{"compound": "SrRuGa2", "space_group": "#166", "method": "r2SCAN", "average atomic basin volume of strontium from Bader analysis [Å^3]": 20.4, "average atomic basin volume of ruthenium from Bader analysis [Å^3]": 26.7, "average atomic basin volume of gallium from Bader analysis [Å^3]": 20.3}
{"compound": "vanadium tetraphosphide", "space_group": "#15", "method": "r2SCAN", "average atomic basin volume of vanadium from Bader analysis [Å^3]": 10.4, "average atomic basin volume of phosphorus from Bader analysis [Å^3]": 18.1}
{"compound": "K3Cd2SbO6", "space_group": "#12", "method": "r2SCAN", "average atomic basin volume of potassium from Bader analysis [Å^3]": 17.5, "average atomic basin volume of cadmium from Bader analysis [Å^3]": 15.1, "average atomic basin volume of antimony from Bader analysis [Å^3]": 9.5, "average atomic basin volume of oxygen from Bader analysis [Å^3]": 14.0}
{"compound": "Na2CaPuBr8", "space_group": "P2/m", "method": "r²SCAN+U", "average atomic basin volume of sodium from Bader analysis [Å^3]": 10.0, "average atomic basin volume of calcium from Bader analysis [Å^3]": 14.2, "average atomic basin volume of plutonium from Bader analysis [Å^3]": 19.4, "average atomic basin volume of bromine from Bader analysis [Å^3]": 42.7}
{"compound": "La2ZrN2Te2", "space_group": "I4/mmm", "method": "r2SCAN", "average atomic basin volume of lanthanum from Bader analysis [Å^3]": 20.8, "average atomic basin volume of zirconium from Bader analysis [Å^3]": 11.6, "average atomic basin volume of nitrogen from Bader analysis [Å^3]": 14.7, "average atomic basin volume of tellurium from Bader analysis [Å^3]": 39.1}
{"compound": "Ta2Ru5Si", "space_group": "#55", "method": "r2SCAN", "average atomic basin volume of tantalum from Bader analysis [Å^3]": 12.0, "average atomic basin volume of ruthenium from Bader analysis [Å^3]": 15.8, "average atomic basin volume of silicon from Bader analysis [Å^3]": 11.3}
{"compound": "YVN2", "space_group": "#194", "method": "r2SCAN", "average atomic basin volume of yttrium from Bader analysis [Å^3]": 11.7, "average atomic basin volume of vanadium from Bader analysis [Å^3]": 9.1, "average atomic basin volume of nitrogen from Bader analysis [Å^3]": 12.1}
{"compound": "MgTiB4", "space_group": "#191", "method": "r2SCAN", "average atomic basin volume of magnesium from Bader analysis [Å^3]": 5.0, "average atomic basin volume of titanium from Bader analysis [Å^3]": 8.3, "average atomic basin volume of boron from Bader analysis [Å^3]": 10.3}